First-principles data

sodium manganese telluride (Na6MnTe4) (P63mc), no spin | DFT (PBEsol) | energy relative to the ferromagnetic start 2517 meV per Mn atom